Simulation summary

LDA predicts that copper indium aluminum oxide (Cu₂InAlO₄) in P2/m, #10 (remark: without LO-TO splitting) has a highest zone-center phonon frequency of 728 cm-1.
r2SCAN predicts that the Hf-Pd-Pt compound Hf₂PdPt₅ in I4/mmm, #139 has a calculated band gap of 0.00 eV.
LDA gives NaHSe in P21/m (remark: without LO-TO splitting) a highest zone-center phonon frequency of 2154 cm-1.
SevenNet-0 (machine-learned potential) predicts that B2AlInPAs3 in Cm has a shear modulus (Hill average) of 30.18 GPa, a Young's modulus (Hill average) of 78.88 GPa, a highest zone-centre vibration of the computed cell of 522.2 cm⁻¹, a Poisson's ratio (Hill average) of 0.307, a Vickers hardness (empirical estimate) of 4.557 GPa and a longitudinal speed of sound in a polycrystal of 4.844 km/s.